[MACE-MPA-0 (machine-learned potential)] BaGa2Al2 (Imm2): lowest q = 0 optical phonon frequency ν_opt (minus sign if imaginary) = 61.67 1/cm
[PET-OMAD-S (machine-learned potential)] trigonal TiO2 (#154), (0001)-plane biaxial strain: -0.8%: lowest q = 0 optical phonon frequency ν_opt (minus sign if imaginary) = 29.43 1/cm